Calculated properties

- CsCuSe2 [Cmcm]: HSE03 calculated direct band gap 1.385 eV
- SiCO4 [Cmmm], at 4 GPa: MACE-MPA-0+D3(BJ) (machine-learned potential) (remark: doubtful: it relaxed to a cell whose proportions differ from the given one's by over 8%) cell volume per atom 8 Å3/atom
- Cd2Re2O7 [Fd-3m]: DFT-PBEsol ΔE_f -1.4 eV/atom
- TiBiSc2O6 [R32]: DFT-r2SCAN (remark: doubtful) density of states N(E) averaged over approximately E_F ± 0.2 eV 0.149 states/eV per atom, near-E_F spin polarization 95.16 %